Within DFT-r2SCAN, Y4Pt9Al24 in P-1 is found to have a states at the Fermi level per eV per atom of its element (Y 4d) of 0.41, a states at the Fermi level per eV per atom of its element (Pt 5d) of 0.088 and a states at the Fermi level per eV per atom of its element (Al 3p) of 0.15.

Within DFT-HSE06, orthorhombic Sr5(BO3)3Cl in C2221 is found to have a computed least direct gap of 5.78 eV and a computed band gap with spin-orbit coupling of 5.66 eV.

monoclinic KTaS5 in P21/c was studied in DFT-r2SCAN, where its mean Bader charge (K) equals 0.86 e, its mean Bader charge (Ta) equals 2.12 e and its mean Bader charge (S) equals -0.59 e.

Within DFT-r2SCAN, Y2Au12Si7 in P-3 is found to have a mean Bader charge (Y) of 1.85 e, a mean Bader charge (Au) of -0.75 e and a mean Bader charge (Si) of 0.76 e.

monoclinic BaBi2Sb in C2/m was studied in r2SCAN+rVV10, where its states at the Fermi level per eV per atom of its element (Ba 5d) equals 0.23, its states at the Fermi level per eV per atom of its element (Bi 6s) equals 0.026, its states at the Fermi level per eV per atom of its element (Bi 6p) equals 0.38, its states at the Fermi level per eV per atom of its element (Sb 5s) equals 0.034 and its states at the Fermi level per eV per atom of its element (Sb 5p) equals 0.36.

The Mössbauer signal from 193Ir nuclei in monoclinic IrPdAl4 in C2/m was studied in DFT-r2SCAN, where its isomer shift against Ir metal (Ir) equals -0.37 mm/s.

Within DFT-r2SCAN, cubic ZrCoPdIn in F-43m is found to have a computed band gap of 0.00 eV.

orthorhombic Fe3Rh4Pt in Pmma was studied in DFT-r2SCAN, where its nearest neighbours (Fe–Rh) equals 2.61 Å and its nearest neighbours (Rh–Pt) equals 2.66 Å.

tetragonal Ni2Pt9Zn in P4/mmm was studied in DFT-r2SCAN, where its volume equals 14.4 Å³ per atom.

Within DFT-r2SCAN, Cu2Au6Ge in C2/m is found to have a permittivity at 633 nm (ε1) of -13 and a permittivity at 633 nm (ε2) of 11.

Within DFT-r2SCAN, rhombohedral Li4Y3PaSe8 in R-3m is found to have a states at Fermi level with spin-orbit coupling of 0.39 per eV per atom.

Within DFT-r2SCAN, tetragonal SrNiPN in P4/nmm is found to have a nearest neighbours (P–N) of 1.64 Å, a nearest neighbours (Ni–P) of 2.26 Å and a nearest neighbours (Sr–N) of 2.58 Å.